Simulation summary

| Formula | Space group | System | Theory | Remark | IP [eV] |
|---|---|---|---|---|---|
| Mg2GeSiN4 | Pmn2_1 | (010) face, 11.4 Å film | r2SCAN+D3(BJ)-ATM | - | 4.53 |
| RbAu2PSe4 | I222 | (010) face, 12.0 Å film | TM | - | 5.31 |
| CaAgBi | P6_3mc | (10-10) face, 4.2 Å film | HSE06 hybrid DFT | - | 4.24 |
| Sr2Ag2ZrS5 | C2/m | (010) surface, 3.9 Å film | r2SCAN meta-GGA | - | 6.12 |
| LaNiBi | F-43m | (110) face, 9.4 Å film | DFT (PBEsol) | - | 3.40 |
| InAl3P4 | Cm | (010) surface, 3.9 Å film | r2SCAN+D4 | - | 6.09 |
| AcHO2 | P2_1/m | (100) face, 13.0 Å film | DFT-LDA | - | 4.73 |
| AlB3N4 | R3m | (11-20) face, 6.7 Å film | r2SCAN+D4 | - | 5.53 |
| Cd3Hg2Se2Te3 | Cm | (010) surface, 9.0 Å film | HSEsol | - | 5.82 |
| InGaAl3Sb5 | Imm2 | (010) face, 4.4 Å film | HSEsol | - | 5.35 |
| YScAu2Ge2 | P3m1 | (11-20) face, 4.4 Å film | HSE06 hybrid DFT | - | 4.29 |
| TlNbOF4 | C2 | (100) face, 4.6 Å film | HISS | - | 9.77 |
| LaSeCl | Pnma | (100) face, 7.5 Å film | DFT (PBEsol) | - | 5.61 |
| KBrF6 | R-3m | (11-20) face, 11.5 Å film | HSE06 hybrid DFT | - | 8.95 |
| MgCd4S2Te3 | R3m | (11-20) face, 4.4 Å film | BEEF-vdW | - | 5.93 |
| Ba2SiO2S2 | P21/m | (010) surface, 12.1 Å film | r2SCAN meta-GGA | - | 5.59 |
| LaScO3 | P-6m2 | (11-20) face, 17.8 Å film | DFT-LDA | - | 5.22 |
| BaMgO2 | Pnma | (010) face, 6.9 Å film | HSE06 hybrid DFT | doubtful: the cells may differ in a second way, such as a distortion that only some of them made, so their differences needn't come from the stated change | 5.49 |
| CsRb2LaF6 | C2/m | (010) face, 14.0 Å film | HSEsol | - | 8.28 |
| Ga2Si2O7 | C2/m | (110) face, 9.7 Å film | r2SCAN+D4 | - | 8.25 |
| K6O2Se | P-31m | (11-20) face, 3.4 Å film | r2SCAN+D3(BJ)-ATM | - | 2.44 |
| NiTa2F12 | P-1 | sheet, 2 layers | rVV10 | - | 8.28 |
| CaPS3 | - | neutral S-on-P antisite in a sheet, 40-atom cell | HSE06 hybrid DFT | doubtful | 5.82 |
| BiSO3F | P2_1/m | (010) face, 3.5 Å film | DFT (PBEsol) | - | 6.16 |